Q: What does r2SCAN+rVV10 give for a loss peak (mostly the O-H stretch of weakly hydrogen-bonded OH bonded to Si) in the infrared difference spectrum (after less before, reacting groups only, field normal to the surface, 20 cm-1 line width) of the step O-H* + MoOCl4 → O-MoOCl3* + HCl on alpha-cristobalite SiO₂ (101) surface carrying 4.9 × 10¹⁴ single silanols/cm² (A_cell = 1.6 nm²) (remark: such values missed their lab check in r2SCAN+rVV10; the product may have lower forms)?
A: The harmonic frequency ω is 3697 1/cm.

Q: What does PBEsol give for the band of the bend of SiH bonded to two Cl and Ge (the higher in wavenumber of 2 such; one mode per cell) at the reacting site after the step SiH2Cl2(g) → SiHCl2* + H* (at the two atoms of one dimer (bare Si and bare Ge)) on adsorbate-free Si(001)-(2x1) (A_cell = 2.4 nm²) (remark: the product may have lower forms)?
A: The harmonic frequency ω is 737 1/cm.